Computed values

When ScTi2Al5 [I4/mmm] is calculated with r2SCAN, the unscreened intraband plasma energy is 3.61 eV, the smallest principal value of unscreened ħω_p is 3.05 eV, the lowest plasmon energy is 16.27 eV, the −ε′/ε″ (633 nm) is 0.09, the solar energy absorption of an opaque layer is 41 % and the visible light transmission (VLT) through a 10 nm film is 21 %.
When WMo3Cr4 [Pmmm] is calculated with r2SCAN, the unscreened intraband plasma energy is 6.32 eV, the lowest plasmon energy is 11.25 eV, the solar energy absorption of an opaque layer is 37 %, the visible light transmission (VLT) through a 10 nm film is 11 %, the energy width ΔE of the hyperbolic window is 0.00 eV and the average interband ε₂ between 800 and 2500 nm is 32.
We ran r2SCAN on Sc4O5 [I4/m] and found that its unscreened intraband plasma energy is 4.23 eV, its smallest principal value of unscreened ħω_p is 3.61 eV, its lowest plasmon energy is 2.62 eV, its energy width of the transparent range above the plasmon is 1.30 eV, its −ε′/ε″ (633 nm) is 1.6 and its solar energy absorption of an opaque layer is 41 %.
When La3CoAl [C2/m] is calculated with r2SCAN, the unscreened intraband plasma energy is 2.23 eV, the smallest principal value of unscreened ħω_p is 1.89 eV, the lowest plasmon energy is 11.80 eV, the −ε′/ε″ (633 nm) is 0.07, the solar energy absorption of an opaque layer is 40 % and the visible light transmission (VLT) through a 10 nm film is 20 %.
We ran r2SCAN+rVV10 on NbTe2 [R3m] and found that its unscreened intraband plasma energy is 1.67 eV, its smallest principal value of unscreened ħω_p is 1.01 eV, its lowest plasmon energy is 6.97 eV, its interband absorption edge is 0.59 eV, its solar energy absorption of an opaque layer is 63 % and its visible light transmission (VLT) through a 10 nm film is 36 %.
We ran r2SCAN on Y2RuPdGa4 [Amm2] and found that its unscreened intraband plasma energy is 3.82 eV, its smallest principal value of unscreened ħω_p is 3.20 eV, its lowest plasmon energy is 14.40 eV, its −ε′/ε″ (633 nm) is 0.00, its solar energy absorption of an opaque layer is 43 % and its visible light transmission (VLT) through a 10 nm film is 30 %.
When MgInGa6 [Pmm2] is calculated with r2SCAN, the unscreened intraband plasma energy is 7.13 eV, the smallest principal value of unscreened ħω_p is 5.78 eV, the lowest plasmon energy is 13.11 eV, the −ε′/ε″ (633 nm) is 1.1, the solar energy absorption of an opaque layer is 17 % and the visible light transmission (VLT) through a 10 nm film is 11 %.
When Nb5Al3B [P63/mcm] is calculated with r2SCAN, the unscreened intraband plasma energy is 2.89 eV, the smallest principal value of unscreened ħω_p is 2.63 eV, the lowest plasmon energy is 18.82 eV, the −ε′/ε″ (633 nm) is 0.02, the solar energy absorption of an opaque layer is 42 % and the visible light transmission (VLT) through a 10 nm film is 20 %.
When MgNiGe2 [P4/nmm] is calculated with r2SCAN, the unscreened intraband plasma energy is 5.96 eV, the smallest principal value of unscreened ħω_p is 2.74 eV, the lowest plasmon energy is 16.50 eV, the solar energy absorption of an opaque layer is 39 %, the visible light transmission (VLT) through a 10 nm film is 19 % and the energy width ΔE of the hyperbolic window is 0.08 eV.
We ran r2SCAN on YFeRu [Imma] and found that its unscreened intraband plasma energy is 3.83 eV, its smallest principal value of unscreened ħω_p is 3.38 eV, its lowest plasmon energy is 8.98 eV, its −ε′/ε″ (633 nm) is 0.15, its solar energy absorption of an opaque layer is 38 % and its visible light transmission (VLT) through a 10 nm film is 19 %.
When Mg6NiAg5 [Immm] is calculated with r2SCAN, the unscreened intraband plasma energy is 7.13 eV, the smallest principal value of unscreened ħω_p is 6.91 eV, the lowest plasmon energy is 8.82 eV, the −ε′/ε″ (633 nm) is 0.68, the solar energy absorption of an opaque layer is 20 % and the visible light transmission (VLT) through a 10 nm film is 21 %.
When Ca3Cu4Zn2 [C2/m] is calculated with r2SCAN, the unscreened intraband plasma energy is 4.76 eV, the smallest principal value of unscreened ħω_p is 3.16 eV, the lowest plasmon energy is 11.18 eV, the −ε′/ε″ (633 nm) is 1.5, the solar energy absorption of an opaque layer is 26 % and the visible light transmission (VLT) through a 10 nm film is 45 %.
We ran r2SCAN on SrCa2Mg2 [P4/mbm] and found that its unscreened intraband plasma energy is 3.43 eV, its smallest principal value of unscreened ħω_p is 3.02 eV, its lowest plasmon energy is 9.17 eV, its −ε′/ε″ (633 nm) is 0.84, its solar energy absorption of an opaque layer is 31 % and its visible light transmission (VLT) through a 10 nm film is 48 %.
When La3Sb2Te [Immm] is calculated with r2SCAN+rVV10, the unscreened intraband plasma energy is 3.42 eV, the smallest principal value of unscreened ħω_p is 3.36 eV, the lowest plasmon energy is 1.03 eV, the energy width of the transparent range above the plasmon is 0.39 eV, the solar energy absorption of an opaque layer is 64 % and the visible light transmission (VLT) through a 10 nm film is 43 %.
We ran r2SCAN on La2RhIrGa [P4/nmm] and found that its unscreened intraband plasma energy is 2.70 eV, its smallest principal value of unscreened ħω_p is 1.78 eV, its lowest plasmon energy is 11.10 eV, its solar energy absorption of an opaque layer is 46 %, its visible light transmission (VLT) through a 10 nm film is 23 % and its energy width ΔE of the hyperbolic window is 0.00 eV.
When Mg3Ir2P2 [Cmcm] is calculated with r2SCAN, the unscreened intraband plasma energy is 2.43 eV, the smallest principal value of unscreened ħω_p is 1.70 eV, the lowest plasmon energy is 19.35 eV, the solar energy absorption of an opaque layer is 50 %, the visible light transmission (VLT) through a 10 nm film is 37 % and the energy width ΔE of the hyperbolic window is 0.00 eV.